[r2SCAN+rVV10] ScSb3Se4Te2 (Pm, no. 6): calculated E_gap = 0.65 eV
[MS-PBEl] MgCoB (P4/nmm): calculated E_gap = 0.00 eV